Calculated properties

formula, symmetry, functional, result
BaB2O3F2, P31m, r²SCAN, mass per unit volume 4.67 g/cm3; energy above the lowest-energy combination of other phases 16 meV/atom; E_coh per atom 6.24 eV/atom
LiV2F6, P312, r2SCAN+U, formation energy per atom -3.15 eV/atom
Sr2Mn5As4F2, P-4m2, r²SCAN, mass per unit volume 5.06 g/cm3; E_coh per atom 4.06 eV/atom
Fe2CuGe2, Pmma, r²SCAN, formation energy per atom 0.01 eV/atom